Within r2SCAN, Cr2NiRh in Pmmn is found to have an average QTAIM charge of Cr of 0.70 e, an average QTAIM charge of Ni of -0.45 e and an average QTAIM charge of Rh of -0.95 e.
Within r2SCAN+U+rVV10, Cs2RbCu2Br6 in No. 2 is found to have an average QTAIM charge of Cs of 0.85 e, an average QTAIM charge of Rb of 0.85 e, an average QTAIM charge of Cu of 0.63 e and an average QTAIM charge of Br of -0.64 e.
BiTeBr in No. 156 was studied in r2SCAN+rVV10, where its average QTAIM charge of Bi equals 0.99 e, its average QTAIM charge of Te equals -0.40 e and its average QTAIM charge of Br equals -0.59 e.
Within r2SCAN, La3Zn2Ge2 in No. 71 is found to have an average QTAIM charge of La of 1.33 e, an average QTAIM charge of Zn of -0.50 e and an average QTAIM charge of Ge of -1.50 e.
Sc2WRu3 in Cmmm was studied in r2SCAN, where its average QTAIM charge of Sc equals 1.53 e, its average QTAIM charge of W equals 0.63 e and its average QTAIM charge of Ru equals -1.23 e.
RbLiCu2(SO4)2(OH)·H2O in No. 8 was studied in r2SCAN+U, where its average QTAIM charge of Rb equals 0.90 e, its average QTAIM charge of Li equals 0.90 e, its average QTAIM charge of Cu equals 1.04 e, its average QTAIM charge of H equals 0.63 e, its average QTAIM charge of S equals 4.05 e and its average QTAIM charge of O equals -1.39 e.
Within r2SCAN, Sc3As2 in No. 62 is found to have an average QTAIM charge of Sc of 1.36 e and an average QTAIM charge of As of -2.03 e.
W2MoAl in No. 40 was studied in r2SCAN, where its average QTAIM charge of W equals -0.67 e, its average QTAIM charge of Mo equals -0.20 e and its average QTAIM charge of Al equals 1.54 e.
Sr2RhTaO6 in No. 225 was studied in r2SCAN, where its average QTAIM charge of Sr equals 1.65 e, its average QTAIM charge of Rh equals 1.46 e, its average QTAIM charge of Ta equals 2.94 e and its average QTAIM charge of O equals -1.28 e.
Within r2SCAN, TlPaGeO5 in No. 15 is found to have an average QTAIM charge of Tl of 0.78 e, an average QTAIM charge of Pa of 3.05 e, an average QTAIM charge of Ge of 2.47 e and an average QTAIM charge of O of -1.26 e.
Within r2SCAN+rVV10, K2CeBr4Cl2 in No. 12 is found to have an average QTAIM charge of K of 0.88 e, an average QTAIM charge of Ce of 2.08 e, an average QTAIM charge of Br of -0.63 e and an average QTAIM charge of Cl of -0.67 e.
V2O3F in No. 38 was studied in r2SCAN+U, where its average QTAIM charge of V equals 2.12 e, its average QTAIM charge of O equals -1.15 e and its average QTAIM charge of F equals -0.78 e.
Mg13Ir3 in No. 167 was studied in r2SCAN, where its average QTAIM charge of Mg equals 1.36 e and its average QTAIM charge of Ir equals -5.90 e.
Within r2SCAN, Fr2KPdF6 in I4/mmm is found to have an average QTAIM charge of Fr of 0.94 e, an average QTAIM charge of K of 0.89 e, an average QTAIM charge of Pd of 1.59 e and an average QTAIM charge of F of -0.73 e.
Zr2Rh5GaB2 in No. 127 was studied in r2SCAN, where its average QTAIM charge of Zr equals 1.76 e, its average QTAIM charge of Rh equals -0.70 e, its average QTAIM charge of Ga equals 0.39 e and its average QTAIM charge of B equals -0.22 e.
LaCoGeSi2 in I4mm was studied in r2SCAN, where its average QTAIM charge of La equals 1.49 e, its average QTAIM charge of Co equals -0.77 e, its average QTAIM charge of Ge equals -0.64 e and its average QTAIM charge of Si equals -0.04 e.
Within r2SCAN, LaMg3Rh in No. 11 is found to have an average QTAIM charge of La of 1.17 e, an average QTAIM charge of Mg of 0.67 e and an average QTAIM charge of Rh of -3.18 e.
Zr3Co2Ga4 in No. 12 was studied in r2SCAN, where its average QTAIM charge of Zr equals 1.47 e, its average QTAIM charge of Co equals -0.62 e and its average QTAIM charge of Ga equals -0.80 e.
rhombohedral SbI3 was studied in r2SCAN+rVV10, where its average QTAIM charge of Sb equals 1.05 e and its average QTAIM charge of I equals -0.35 e.
Within r2SCAN+U, Na3Yb2CrO6 in No. 12 is found to have an average QTAIM charge of Na of 0.86 e, an average QTAIM charge of Yb of 2.05 e, an average QTAIM charge of Cr of 1.81 e and an average QTAIM charge of O of -1.42 e.
VFePd4 in No. 123 was studied in r2SCAN, where its average QTAIM charge of V equals 1.08 e, its average QTAIM charge of Fe equals 0.68 e and its average QTAIM charge of Pd equals -0.44 e.
Within r2SCAN+U, NiTiO3 in No. 1 is found to have an average QTAIM charge of Ni of 1.36 e, an average QTAIM charge of Ti of 2.36 e and an average QTAIM charge of O of -1.24 e.
SrY2Mg3 in No. 123 was studied in r2SCAN, where its average QTAIM charge of Sr equals 1.13 e, its average QTAIM charge of Y equals 0.97 e and its average QTAIM charge of Mg equals -1.02 e.
Ag2Au5Zn4 in No. 2 was studied in r2SCAN, where its average QTAIM charge of Ag equals 0.04 e, its average QTAIM charge of Au equals -0.43 e and its average QTAIM charge of Zn equals 0.52 e.
ZnMnRuO6 in No. 102 was studied in r2SCAN+U, where its average QTAIM charge of Zn equals 1.47 e, its average QTAIM charge of Mn equals 2.04 e, its average QTAIM charge of Ru equals 2.25 e and its average QTAIM charge of O equals -0.96 e.
Within r2SCAN+U, Co2P3O10 in No. 11 is found to have an average QTAIM charge of Co of 1.69 e, an average QTAIM charge of P of 3.89 e and an average QTAIM charge of O of -1.51 e.
Within r2SCAN, W5Mo in Cmmm is found to have an average QTAIM charge of W of -0.03 e and an average QTAIM charge of Mo of 0.13 e.
CaEu2V2O8 in No. 166 was studied in r2SCAN, where its average QTAIM charge of Ca equals 1.68 e, its average QTAIM charge of Eu equals 1.72 e, its average QTAIM charge of V equals 2.20 e and its average QTAIM charge of O equals -1.19 e.
Within r2SCAN, RbAg5F8 in No. 12 is found to have an average QTAIM charge of Rb of 0.92 e, an average QTAIM charge of Ag of 0.95 e and an average QTAIM charge of F of -0.71 e.
Within r2SCAN, AgZn4Ga in No. 216 is found to have an average QTAIM charge of Ag of -0.15 e, an average QTAIM charge of Zn of 0.03 e and an average QTAIM charge of Ga of 0.04 e.
YAu8Ga2 in No. 12 was studied in r2SCAN, where its average QTAIM charge of Y equals 1.90 e, its average QTAIM charge of Au equals -0.41 e and its average QTAIM charge of Ga equals 0.68 e.
Mn3Rh3Pt2 in No. 65 was studied in r2SCAN, where its average QTAIM charge of Mn equals 0.90 e, its average QTAIM charge of Rh equals -0.33 e and its average QTAIM charge of Pt equals -0.85 e.